Computed values

free-standing Janus WSSe ML (2H) containing Re at one W site
functional: r2SCAN+rVV10
remark: such values missed their lab check
transition level above valence band (+1/0): 1.17 eV
transition level below conduction band (+1/0): 0.68 eV
transition level relative to the vacuum level (+1/0): -4.49 eV
transition level above valence band (0/-1): 1.97 eV
transition level below conduction band (0/-1): -0.12 eV
transition level relative to the vacuum level (0/-1): -3.70 eV